{"compound": "BaSrAg3", "space_group": "Cmcm", "method": "r2SCAN", "states at the Fermi level per eV per atom of its element (Ba 5d)": 0.63, "states at the Fermi level per eV per atom of its element (Sr 4d)": 0.60, "states at the Fermi level per eV per atom of its element (Ag 4d)": 0.025}
{"compound": "PdCaAs", "space_group": "Pnma", "method": "r2SCAN", "states at the Fermi level per eV per atom of its element (Ca 3d)": 0.27, "states at the Fermi level per eV per atom of its element (Pd 4d)": 0.43, "states at the Fermi level per eV per atom of its element (As 4s)": 0.026, "states at the Fermi level per eV per atom of its element (As 4p)": 0.60}
{"compound": "Au3Ag2S3", "space_group": "C2", "method": "r²SCAN+rVV10", "states at the Fermi level per eV per atom of its element (Ag 4d)": 0.37, "states at the Fermi level per eV per atom of its element (Au 5d)": 0.23, "states at the Fermi level per eV per atom of its element (S 3p)": 0.72}
{"compound": "AuPd5", "space_group": "C2/m", "method": "r2SCAN", "states at the Fermi level per eV per atom of its element (Pd 4d)": 1.28, "states at the Fermi level per eV per atom of its element (Au 5d)": 0.35}
{"compound": "Zn2Cu4MnSc", "space_group": "P4/mmm", "method": "r2SCAN", "states at the Fermi level per eV per atom of its element (Sc 3d)": 1.06, "states at the Fermi level per eV per atom of its element (Mn 3d)": 0.59, "states at the Fermi level per eV per atom of its element (Cu 3d)": 0.094, "states at the Fermi level per eV per atom of its element (Zn 3d)": 0.010}
{"compound": "La3Sb2Se", "space_group": "Fddd", "method": "r²SCAN+rVV10", "states at the Fermi level per eV per atom of its element (La 5d)": 0.49, "states at the Fermi level per eV per atom of its element (La 4f)": 0.084, "states at the Fermi level per eV per atom of its element (Sb 5s)": 0.002, "states at the Fermi level per eV per atom of its element (Sb 5p)": 0.081, "states at the Fermi level per eV per atom of its element (Se 4p)": 0.044}
{"compound": "Ga5In", "space_group": "P4/mmm", "method": "r2SCAN", "states at the Fermi level per eV per atom of its element (In 5s)": 0.13, "states at the Fermi level per eV per atom of its element (In 5p)": 0.22, "states at the Fermi level per eV per atom of its element (Ga 4s)": 0.12, "states at the Fermi level per eV per atom of its element (Ga 4p)": 0.25}
{"compound": "Ga5Y3", "space_group": "Cmcm", "method": "r2SCAN", "states at the Fermi level per eV per atom of its element (Y 4d)": 0.72, "states at the Fermi level per eV per atom of its element (Ga 4s)": 0.030, "states at the Fermi level per eV per atom of its element (Ga 4p)": 0.29}
{"compound": "BiNiCeH2", "space_group": "P6_3/mmc", "method": "r2SCAN", "states at the Fermi level per eV per atom of its element (Ce 5d)": 0.16, "states at the Fermi level per eV per atom of its element (Ce 4f)": 0.31, "states at the Fermi level per eV per atom of its element (Ni 3d)": 0.19, "states at the Fermi level per eV per atom of its element (Bi 6s)": 0.004, "states at the Fermi level per eV per atom of its element (Bi 6p)": 0.12, "states at the Fermi level per eV per atom of its element (H 1s)": 0.024}
{"compound": "Cu3Sc3Ge2Si", "space_group": "P-62m", "method": "r2SCAN", "states at the Fermi level per eV per atom of its element (Sc 3d)": 0.31, "states at the Fermi level per eV per atom of its element (Cu 3d)": 0.035, "states at the Fermi level per eV per atom of its element (Ge 4s)": 0.003, "states at the Fermi level per eV per atom of its element (Ge 4p)": 0.053, "states at the Fermi level per eV per atom of its element (Si 3p)": 0.13}
{"compound": "AuPd6Sb", "space_group": "P4/mmm", "method": "r2SCAN", "states at the Fermi level per eV per atom of its element (Pd 4d)": 0.68, "states at the Fermi level per eV per atom of its element (Au 5d)": 0.20, "states at the Fermi level per eV per atom of its element (Sb 5s)": 0.14, "states at the Fermi level per eV per atom of its element (Sb 5p)": 0.28}
{"compound": "CaLa2YFe", "space_group": "P4/mmm", "method": "r2SCAN", "states at the Fermi level per eV per atom of its element (Ca 3d)": 0.48, "states at the Fermi level per eV per atom of its element (La 5d)": 0.85, "states at the Fermi level per eV per atom of its element (La 4f)": 0.10, "states at the Fermi level per eV per atom of its element (Y 4d)": 0.90, "states at the Fermi level per eV per atom of its element (Fe 3d)": 0.38}
{"compound": "MgTiZnIn", "space_group": "Pmmm", "method": "r2SCAN", "states at the Fermi level per eV per atom of its element (Ti 3d)": 0.85, "states at the Fermi level per eV per atom of its element (Zn 3d)": 0.007, "states at the Fermi level per eV per atom of its element (In 5s)": 0.007, "states at the Fermi level per eV per atom of its element (In 5p)": 0.21}
{"compound": "Ba4SbAs2", "space_group": "I-42d", "method": "r²SCAN+rVV10", "states at the Fermi level per eV per atom of its element (Ba 5d)": 0.36, "states at the Fermi level per eV per atom of its element (Sb 5s)": 0.012, "states at the Fermi level per eV per atom of its element (Sb 5p)": 2.37, "states at the Fermi level per eV per atom of its element (As 4s)": 0.009, "states at the Fermi level per eV per atom of its element (As 4p)": 1.91}
{"compound": "MnCoPtGa", "space_group": "F-43m", "method": "r2SCAN", "states at the Fermi level per eV per atom of its element (Mn 3d)": 0.25, "states at the Fermi level per eV per atom of its element (Co 3d)": 0.25, "states at the Fermi level per eV per atom of its element (Pt 5d)": 0.14, "states at the Fermi level per eV per atom of its element (Ga 4s)": 0.033, "states at the Fermi level per eV per atom of its element (Ga 4p)": 0.19}
{"compound": "Ga2ZnPd2Sc", "space_group": "P-3m1", "method": "r2SCAN", "states at the Fermi level per eV per atom of its element (Sc 3d)": 0.94, "states at the Fermi level per eV per atom of its element (Pd 4d)": 0.25, "states at the Fermi level per eV per atom of its element (Zn 3d)": 0.013, "states at the Fermi level per eV per atom of its element (Ga 4s)": 0.059, "states at the Fermi level per eV per atom of its element (Ga 4p)": 0.44}